Compound; Symmetry; Functional; Remark; Energy of mixing from LaAlO3 and YAlO3 in the R-3c structure [meV/atom]
LaYAl2O6; R32; MACE-MPA-0 (machine-learned potential); doubtful: the cell and its end members may not have kept one structure; 8.203